DFT results

We ran r2SCAN on Sr2AuGa4Al3 (P-4m2) and found that its unscreened free-electron (Drude) plasma energy is 4.73 eV, its lowest of the three principal unscreened plasma energies is 3.25 eV, its lowest plasmon excitation energy is 12.97 eV, its total solar absorptance of an opaque surface is 39 %, its daylight transmission at 10 nm thickness is 18 % and its hyperbolic window width is 0.00 eV.
When ScCoGa3 (Pm-3m) is calculated with r2SCAN, the unscreened free-electron (Drude) plasma energy is 2.61 eV, the lowest plasmon excitation energy is 15.21 eV, the total solar absorptance of an opaque surface is 45 %, the daylight transmission at 10 nm thickness is 21 % and the ⟨ε2^inter⟩ (800–2500 nm) is 35.
We ran r2SCAN on the tantalum platinum nitride Ta3PtN (No. 63) and found that its unscreened free-electron (Drude) plasma energy is 3.45 eV, its lowest of the three principal unscreened plasma energies is 2.98 eV, its lowest plasmon excitation energy is 20.94 eV, its total solar absorptance of an opaque surface is 41 %, its daylight transmission at 10 nm thickness is 18 % and its hyperbolic window width is 0.00 eV.
We ran r2SCAN+rVV10 on the bismuth platinum telluride BiPt2Te3 (No. 164) and found that its unscreened free-electron (Drude) plasma energy is 4.61 eV, its lowest of the three principal unscreened plasma energies is 3.89 eV, its lowest plasmon excitation energy is 18.37 eV, its localized surface plasmon resonance quality factor −ε1/ε2 at 633 nm is 0.12, its total solar absorptance of an opaque surface is 36 % and its daylight transmission at 10 nm thickness is 21 %.
We ran r2SCAN+rVV10 on the Ca-Ni compound Ca3Ni (No. 63) and found that its unscreened free-electron (Drude) plasma energy is 2.64 eV, its lowest of the three principal unscreened plasma energies is 2.15 eV, its lowest plasmon excitation energy is 5.05 eV, its localized surface plasmon resonance quality factor −ε1/ε2 at 633 nm is 0.82, its total solar absorptance of an opaque surface is 34 % and its daylight transmission at 10 nm thickness is 42 %.
We ran r2SCAN on the scandium copper silicide Sc3Cu4Si4 (No. 71) and found that its unscreened free-electron (Drude) plasma energy is 3.15 eV, its lowest of the three principal unscreened plasma energies is 2.39 eV, its lowest plasmon excitation energy is 16.75 eV, its total solar absorptance of an opaque surface is 49 %, its daylight transmission at 10 nm thickness is 21 % and its hyperbolic window width is 0.00 eV.
We ran r2SCAN+rVV10 on NbS2 (R-3m) and found that its unscreened free-electron (Drude) plasma energy is 4.40 eV, its lowest of the three principal unscreened plasma energies is 1.34 eV, its lowest plasmon excitation energy is 21.37 eV, its localized surface plasmon resonance quality factor −ε1/ε2 at 633 nm is 0.14, its total solar absorptance of an opaque surface is 56 % and its daylight transmission at 10 nm thickness is 66 %.
When the yttrium nickel aluminum silicide Y2Ni3AlSi4 (No. 115) is calculated with r2SCAN, the unscreened free-electron (Drude) plasma energy is 4.54 eV, the lowest of the three principal unscreened plasma energies is 2.72 eV, the lowest plasmon excitation energy is 17.30 eV, the total solar absorptance of an opaque surface is 46 %, the daylight transmission at 10 nm thickness is 25 % and the hyperbolic window width is 0.00 eV.
We ran r2SCAN on the Y-Ni-Rh compound Y3NiRh2 (No. 123) and found that its unscreened free-electron (Drude) plasma energy is 4.63 eV, its lowest of the three principal unscreened plasma energies is 4.23 eV, its lowest plasmon excitation energy is 10.47 eV, its localized surface plasmon resonance quality factor −ε1/ε2 at 633 nm is 0.43, its total solar absorptance of an opaque surface is 40 % and its daylight transmission at 10 nm thickness is 45 %.
When the lanthanum aluminum germanide LaAlGe (No. 194) is calculated with r2SCAN, the unscreened free-electron (Drude) plasma energy is 2.56 eV, the lowest of the three principal unscreened plasma energies is 2.22 eV, the lowest plasmon excitation energy is 14.01 eV, the localized surface plasmon resonance quality factor −ε1/ε2 at 633 nm is 0.17, the total solar absorptance of an opaque surface is 46 % and the daylight transmission at 10 nm thickness is 36 %.
We ran r2SCAN on the Ir-Pt compound IrPt7 (No. 225) and found that its unscreened free-electron (Drude) plasma energy is 7.19 eV, its localized surface plasmon resonance quality factor −ε1/ε2 at 633 nm is 1.1, its total solar absorptance of an opaque surface is 18 %, its daylight transmission at 10 nm thickness is 16 % and its ⟨ε2^inter⟩ (800–2500 nm) is 56.
When the calcium copper germanide Ca2Cu2Ge (No. 15) is calculated with r2SCAN, the unscreened free-electron (Drude) plasma energy is 2.04 eV, the lowest of the three principal unscreened plasma energies is 1.53 eV, the lowest plasmon excitation energy is 12.52 eV, the localized surface plasmon resonance quality factor −ε1/ε2 at 633 nm is 0.25, the total solar absorptance of an opaque surface is 43 % and the daylight transmission at 10 nm thickness is 29 %.